First-principles data

According to DD-PBE0 on HSE06 geometries, a pair made of carbon incorporated on the nitrogen sublattice and titanium incorporated on the aluminum sublattice (C_N–Ti_Al) in wurtzite AlN (P63mc) (charge +1, spin 1/2, about C3v symmetry, nucleus: Al with 4 N at 1.89 to 1.90 Å, 2.97 Å from the atom with the most spin) (remark: the isotropic part lacks core polarization) has an isotropic ²⁷Al hyperfine coupling a of 9.29 MHz and an axial ²⁷Al hyperfine coupling b (A∥ = a + 2b) of 0.40 MHz.

According to HSE06 hybrid DFT, a pair made of aluminum incorporated on the hafnium sublattice and silicon incorporated on the hafnium sublattice (Al_Hf–Si_Hf) in m-HfO2 (charge 0, spin 1/2, about C1 symmetry, nucleus: Al with 6 O at 1.86 to 2.01 Å, part of the defect, 4.95 Å from the atom with the most spin) (remark: a lower, rearranged state exists; the isotropic part lacks core polarization) has an isotropic ²⁷Al hyperfine coupling a of 0.10 MHz and an axial ²⁷Al hyperfine coupling b (A∥ = a + 2b) of 0.31 MHz.

According to DD-PBE0 on HSE06 geometries, a pair made of hafnium incorporated on the aluminum sublattice and zirconium incorporated on the aluminum sublattice (Hf_Al–Zr_Al) in α-Al2O3 (charge -1, spin 1/2, about C1 symmetry, nucleus: Al with 6 O at 1.82 to 1.99 Å, 3.5 Å from the atom with the most spin) (remark: the isotropic part lacks core polarization) has an isotropic ²⁷Al hyperfine coupling a of 21.9 MHz and an axial ²⁷Al hyperfine coupling b (A∥ = a + 2b) of 0.41 MHz.

At the HSE06 hybrid DFT level, a pair made of aluminum incorporated on the silicon sublattice and aluminum incorporated on the silicon sublattice (Al_Si–Al_Si) in 3C-SiC (3C polytype, charge -1, spin 1/2, about C2v symmetry, nucleus: Al with 4 C at 1.96 to 2.01 Å, part of the defect, 2.01 Å from the atom with the most spin, mean of 2 alike) (remark: the isotropic part lacks core polarization) shows an isotropic ²⁷Al hyperfine coupling a of -30.2 MHz and an axial ²⁷Al hyperfine coupling b (A∥ = a + 2b) of 9.52 MHz.

At the DD-PBE0 on HSE06 geometries level, Al on C's site next to O on C's site in C (Fd-3m) (charge 0, spin 1/2, about Cs symmetry, nucleus: Al with 1 O at 1.71 Å and 3 C at 1.77 to 1.80 Å, part of the defect, 2.66 Å from the atom with the most spin) (remark: the isotropic part lacks core polarization) shows an isotropic ²⁷Al hyperfine coupling a of -3.06 MHz and an axial ²⁷Al hyperfine coupling b (A∥ = a + 2b) of 1.29 MHz.

According to DD-PBE0 on HSE06 geometries, Al on Si's site next to P on Si's site in ZrSiO4 (I41/amd) (charge +1, spin 1/2, about Cs symmetry, nucleus: Al with 4 O at 1.71 to 1.81 Å, part of the defect, 1.81 Å from the atom with the most spin) (remark: the isotropic part lacks core polarization) has an isotropic ²⁷Al hyperfine coupling a of -21.9 MHz and an axial ²⁷Al hyperfine coupling b (A∥ = a + 2b) of 1.45 MHz.

At the HSE06 hybrid DFT level, Al on Hf's site next to Al on Hf's site in HfZrO4 (Pc) (polar orthorhombic phase, Hf and Zr in alternate (001) planes, charge -1, spin 1/2, about C1 symmetry, nucleus: Al with 6 O at 1.86 to 2.03 Å, part of the defect, 1.86 Å from the atom with the most spin) (remark: this charge is never the stable one; the isotropic part lacks core polarization) shows an isotropic ²⁷Al hyperfine coupling a of -30.8 MHz and an axial ²⁷Al hyperfine coupling b (A∥ = a + 2b) of 1.34 MHz.